{"formula": "monoclinic MoNCl", "sg": "C2/m", "xc": "vdW-DF-cx", "ΔH_f [eV per atom]": -0.56}
{"formula": "Zn3WN4", "sg": "Pmn21", "case": "temperature: 300", "xc": "Boltzmann equation in PET-MAD, on a structure that the potential relaxed and DFT didn't", "mean lattice thermal conductivity κ_L at 300 K (BTE, machine learning potential) [W/m·K]": 45.20, "maximum directional lattice thermal conductivity κ_lat at T = 300 K (BTE with MLIP force constants) [W/m·K]": 46.55, "smallest principal value of the MLIP-based BTE lattice thermal conductivity tensor at 300 K [W/m·K]": 42.82, "max-to-min anisotropy ratio of the phonon thermal conductivity at 300 K from BTE calculations with a machine-learned force field": 1.09, "isotropic average of κ_l at 300 K in the absence of isotopic disorder (MLFF-based Boltzmann transport calculation) [W/m·K]": 52.45, "mean frequency-normalised phonon linewidth at 300 K from MLIP-based Boltzmann transport [%]": 0.6}
{"formula": "hexagonal Ni3Cs2S4", "sg": "P6_3/mmc", "xc": "r2SCAN+rVV10", "volume per atom [Å3/atom]": 24.3}
{"formula": "monoclinic InTeCl", "sg": "C2/m", "xc": "r²SCAN", "electronic part of the relative permittivity (ε_el)": 5.57}
{"formula": "VFeSb", "sg": "F-43m", "xc": "HSE", "calculated E_gap [eV]": 0.00}
{"formula": "rhombohedral Ge3Te2Br2", "sg": "R-3m", "xc": "r2SCAN+rVV10", "m*_DOS,e [mₑ]": 2.02, "electron effective mass in the lightest direction [mₑ]": 0.29, "electron effective mass in the heaviest direction [mₑ]": 1.93, "energy of the next band above the CBM at the same k-point, relative to the CBM [eV]": 0.64, "m*_DOS,h [mₑ]": 0.48, "lowest hole effective mass in any crystal direction [mₑ]": 0.25}
{"formula": "trigonal SrTl2O2", "sg": "P-3m1", "xc": "r2SCAN, of the electrons alone, at long wavelengths", "RI": 2.470, "birefringence": 0.193}
{"formula": "tetragonal CaLi2SiO4", "sg": "I-42m", "xc": "r²SCAN", "bulk modulus [GPa]": 103, "shear modulus [GPa]": 60, "elastic modulus [GPa]": 151}